Simulation summary

[r²SCAN] Ag3Sn4 (R-3m): lowest zone-center optical phonon frequency (negative if imaginary) = 39.91 cm⁻¹
[OFR2] V4Fe3W (Im-3m): electronic density of states near the Fermi level (within about 0.4 eV) = 0.952 states/eV per atom, electron spin polarization in an energy window around EF = 40.46 %, maximum site-projected spin moment = 1.292 μ_B, ΔH_mix relative to VW (Pm3̄m) and VFe (Pm3̄m) = 37.83 meV per atom